{"formula": "nitrogen substituting for oxygen in amorphous InGaZnO₄ with a low density of 5.24 g/cm³", "case": "at an O site originally bonded to Ga at 1.81 Å, Ga at 1.86 Å, Zn at 2.00 Å", "xc": "DD-PBE0", "remark": "a learned potential made the glass; not checked against measurements, and a related check on crystals missed; a single hole may be bound too weakly; one site in one model", "transition level ε(-1/0) measured down from the CBM [eV]": 0.62, "transition level ε(-1/0) measured from the VBM [eV]": 3.23}
{"formula": "clean TiN(100) surface", "case": "MoF6 adsorbed on a full inhibitor layer of acetylacetone (enol) (bound by Hacac → C5H7O2* + ½ H2; 3.4 per nm²), 1.78 nm² cell", "xc": "transition-state theory on rev-vdW-DF2//r2SCAN+rVV10", "remark": "not checked against measurements; each molecule is taken to wait as the bound ion; its electronic state is in doubt; the adsorbed precursor is ionized, so this holds only at about one per cell; with estimated vibrations", "Arrhenius Ea for molecular desorption at 400 °C [eV]": 1.57, "lg(k_des/s⁻¹), molecular desorption, T = 250 °C": 0.1, "lg(k_des/s⁻¹), molecular desorption, T = 400 °C": 3.5, "lg(k_des/s⁻¹), molecular desorption, T = 550 °C": 5.7}
{"formula": "amorphous In-Ga-Zn-O (In:Ga:Zn = 2:1:3)", "case": "Zn atom (neighbours O at 1.92, 1.98, 2.01 and 2.04 Å; H at 1.70 Å; nearest metal Ga at 3.03 Å; 1.7 Å from the defect) at interstitial H (charge 0; as H on metal; nearest metals Zn at 1.7 Å, In at 2.0 Å, Zn at 2.8 Å, Zn at 2.9 Å and Zn at 3.0 Å)", "xc": "DFT (r2SCAN)", "remark": "a learned potential made the glass; the structure isn't a minimum in HSE06; this form is never the stable one in HSE06", "site-projected s spin magnetisation (PAW sphere) [electrons]": -0.013, "atomic p spin population (PAW sphere) [electrons]": -0.006, "spin-up minus spin-down d occupation in the atom's PAW sphere [electrons]": 0.083}
{"formula": "a-SiO₂ with 4.1 OH/nm²", "case": "etch step (*O)SiF3 + H2O(g) → *OH + SiF3(OH)(g) (H2O breaking the last Si-O back bond; once the site has reacted with 1 HF), at a site where one Si atom starts bonded to F at 1.56, F at 1.57, F at 1.57, O at 1.59 Å, 1.45 nm² cell", "xc": "r2SCAN+rVV10", "remark": "one patch of a glass that a learned potential made; one site of one small amorphous model; the surface is metastable, as it has a lower form", "Si-O separation at the saddle point (bond formed in the reaction) [Å]": 1.68, "O-H separation at the saddle point (bond formed in the reaction) [Å]": 1.26, "r(O-H) at the TS, bond broken [Å]": 1.16, "r(Si-O) at the TS, bond broken [Å]": 2.02, "lower bound on the imaginary frequency of the first-order saddle point [1/cm]": 1036}
{"formula": "clean (2 × 1) Si(001) surface", "case": "band of the antisymmetric Si-Cl stretch of Cl bonded to Si (one mode per cell) at the reacting site after the step SiH2Cl2(g) → SiHCl2* + H* (at the two atoms of one dimer (bare Si and bare Ge)), 2.4 nm² cell", "xc": "r2SCAN+rVV10", "remark": "not checked against measurements; this method's intensities are noisy on Si and Ge, and weak ones by twofold or more; the product may have lower forms", "per-cell infrared absorption intensity for light polarized normal to the surface [km/mol]": 1.0}
{"formula": "bare Ru(0001)", "case": "reaction [C4H7O]* + Ru(PhEt)(Et-chd) → [C4H7O]Ru(PhEt)* + Et-chd (Ru(PhEt)(Et-chd) = (1-ethyl-1,4-cyclohexadiene)(ethylbenzene)ruthenium) at a full inhibitor layer of butanal (bound by butanal → C4H7O* + ½ H2; 3.8 per nm²), less one molecule per cell,, 1.57 nm² cell", "xc": "rev-vdW-DF2//r2SCAN+rVV10", "remark": "not checked against measurements; from a constrained structure, not a true saddle", "ΔETS (vs. separated reactants) [eV]": 1.06, "Ea from the adsorbed state [eV]": 1.83}
{"formula": "hydroxylated α-Al₂O₃(0001) with 15.3 bridging OH/nm²", "case": "reaction O-AlEt2* + H2O → O-AlEt(OH)* + C2H6 (co-reactant's ligand exchange; following O-H* + AlEt3 → O-AlEt2* + C2H6; the grafted Al is bonded to one O and one OH of the surface), 1.37 nm² cell", "xc": "transition-state theory on ωB97M-V//r2SCAN+rVV10", "remark": "r2SCAN+rVV10 missed its lab check on barriers", "log10 of the rate constant in s⁻¹ from the adsorbed state at 300 °C": 6.4, "log10 of the rate constant in s⁻¹ from the adsorbed state at 400 °C": 7.3}
{"formula": "Mo(PF₃)₆(g) + 18 HCHO(g) → Mo(s) + 18 CO(g) + 6 PH₃(g) + 18 HF(g)", "xc": "r2SCAN+rVV10//rev-vdW-DF2", "remark": "this method missed its lab check, putting depositions too far uphill", "reaction energy without zero-point or thermal corrections [eV]": 21.03, "reaction free energy at 200 °C with each gas at 1 bar [eV]": 2.87, "reaction free energy at 300 °C with each gas at 1 bar [eV]": -0.51, "reaction free energy at 400 °C with each gas at 1 bar [eV]": -3.88}
{"formula": "wurtzite ZnO", "sg": "P6₃mc, no. 186", "case": "S-on-O substitution paired with a S-on-O substitution, charge +2, atom: O with 4 Zn at 1.86 to 2.03 Å, 3.3 Å from the defect", "xc": "r2SCAN ΔSCF", "remark": "such values missed their lab check", "change in oxygen 1s binding energy from its perfect-crystal value [eV]": 0.93, "initial-state component of the oxygen 1s XPS chemical shift, referenced to the defect-free host [eV]": 0.96, "final-state term of the O 1s CLS (referenced to the defect-free bulk) [eV]": -0.03}
{"formula": "pyridine adsorbed on fluorinated monoclinic HfO2(001), with 7.6 bridging F per nm²", "case": "coverage 0.95 per nm², intact", "xc": "RPA@PBEsol//r2SCAN+rVV10", "remark": "not checked against measurements; one of several forms of this termination; the surface is metastable, as it has a lower form", "electronic adsorption energy ΔE_ads, exothermic negative [eV]": -1.49}
{"formula": "β-Si₃N₄", "sg": "P6₃/m, no. 176", "case": "interstitial O", "xc": "hybrid DFT (HSE06)", "remark": "a lower state may be missing; a further charge may be stable; this method missed its lab check", "lowest value of q among the stable charge states [e]": -2}
{"formula": "amorphous In-Ga-Zn-O (In:Ga:Zn = 2:1:2)", "case": "O atom (bonded to 3 In; 3.11 Å from the defect) at an O vacancy (charge 0; the missing O was bonded to 3 In and 1 Ga; nearest metals Ga at 1.6 Å, In at 1.9 Å, In at 2.4 Å, In at 2.4 Å and Ga at 3.5 Å)", "xc": "HSE06 on r2SCAN geometries", "remark": "such values missed their lab check; a learned potential made the glass", "¹⁷O quadrupolar coupling constant C_Q [MHz]": 6.51}
{"formula": "Al5W", "sg": "P6322", "case": "W on Al's site, the 2b Al site", "xc": "PBEsol + defect scattering theory", "remark": "not checked against measurements; only the initial slope, as a whole at.% may add far less", "Δρ0,avg/c in the dilute limit [μΩ cm per at.%]": 55.3}
{"formula": "α-Ga₂O₃", "case": "Pt-on-Ga substitution, with the pure elements as reservoirs", "xc": "r2SCAN with HSE06 band edges", "remark": "not checked against measurements", "defect formation energy with EF halfway between the VBM and CBM [eV]": 3.93, "defect charge state q (EF at midgap) [e]": 1}
{"formula": "gas-phase reaction Ti(NMe2) → Ti + NMe2", "xc": "a collision-limit estimate on r2SCAN-D4//PBE0-D3(BJ)", "remark": "not checked against measurements; a ground state's spin is unsure", "log10 of an upper bound on the high-pressure rate constant in s⁻¹ at 200 °C": -19.4, "log10 of an upper bound on the high-pressure rate constant in s⁻¹ at 300 °C": -13.1, "log10 of an upper bound on the high-pressure rate constant in s⁻¹ at 400 °C": -8.7}
{"formula": "anatase TiO2 with 2 Sc for Ti and 1 W for Ti in 8 formula units", "case": "lowest arrangement found, stress-free, space group Cm, the ideal anatase cell's axes a ≤ b", "xc": "DFT (LDA)", "remark": "not checked against measurements; functionals disagree on whether it's polar; includes local shifts around the defects", "average a-axis polar displacement of titanium atoms [Å]": 0.000, "mean polar off-centring of titanium along the b axis [Å]": 0.023, "average polar displacement of Ti along c [Å]": 0.019}
{"formula": "RuAl", "sg": "Pm-3m", "case": "randomly placed Al atoms on Ru sites, 2.8 per 100 lattice sites, or 6% of the Ru sites", "xc": "r2SCAN on PBEsol geometries", "rough proportion of the projected density of states (PDOS) at the Fermi energy due to ruthenium [%]": 100, "rough proportion of the projected density of states (PDOS) at the Fermi energy due to aluminum [%]": 0.0}
{"formula": "slab model of the tetragonal Hf₀.₅Zr₀.₅O₂ (100) surface (P42/nmc, free-standing, 8 cation layers)", "case": "indexed on a 3.6 × 3.6 × 5.2 Å cell, Hf and Zr in alternate planes, with 1 × (O replaced by 2 F) on each face per 37 Å² cell", "xc": "r2SCAN on r2SCAN+rVV10 geometries", "remark": "not checked against measurements; it may have no barrier to the lower form; only metastable", "surface formation energy (mean of both faces, relative to the crystal and free HF and H2O at 0 K) [J m-2]": 0.27, "energy with respect to the bulk monoclinic (P21/c) phase and isolated HF and H₂O molecules at 0 K [meV per cation]": 192.6, "abs(E_vac(top face) − E_vac(bottom face)) [eV]": 0.00}
{"formula": "pristine Rh(111)", "case": "O atom (in CO; bonded to C) of the adsorbed product of the step CoCp(CO)2 → Co(C5H5)(CO)* + CO*, coverage 1.01 per nm²", "xc": "PBEsol ΔSCF on r2SCAN+rVV10 geometries", "remark": "its lab check passed, but had no case like this; the product may have lower forms", "O 1s core-level binding energy (CLBE, Fermi-level reference, aligned to one measured peak) [eV]": 530.51}
{"formula": "hexagonal La₂O₃", "case": "Zr-on-La substitution, with the pure elements as reservoirs", "xc": "hybrid DFT (HSE06)", "remark": "a lower state may be missing; a hybrid suits this metal reservoir poorly; not checked against measurements", "defect formation energy with EF halfway between the VBM and CBM [eV]": -0.22, "defect charge state q (EF at midgap) [e]": 1, "formation energy in the +1 charge state with the Fermi level at the valence band maximum [eV]": -2.86}
{"formula": "NaCl-type AlN with Yb substituting 4.17% of the cations", "case": "stress-free, one quasi-random Al46Yb2N48 cell", "xc": "DFT (PBEsol)", "remark": "the same calculation in r2SCAN+rVV10 missed its lab check", "energy difference from the wurtzite phase, E − E_wurtzite [meV per formula unit]": 222.9}
{"formula": "polar Pca2₁ phase of ZrO₂ with 6.25 cat.% Gd and compensating vacancies on 1.56% of O sites", "case": "(001) film at +2% biaxial strain, one quasi-random Zr30Gd2O63 cell, uniform polarization reversal with oxygen crossing the cation planes, through Pbcm", "xc": "HSE06 on r2SCAN+rVV10 geometries", "remark": "not checked against measurements", "barrier height for polarization switching [meV per formula unit]": 191.7}
{"formula": "diamond(100) slab with F surface coverage of 2.0 atoms per square nanometre, built from the bare (2×1) surface with symmetric dimers", "case": "reaction 1/2 F2(g) → F(surface), 1.01 nm² cell", "xc": "r2SCAN+rVV10", "remark": "this method missed its lab check on metals; r2SCAN+rVV10's magnetism here may be an artefact", "average ΔE of reaction over the coverage range from zero to the present coverage [eV]": -3.98}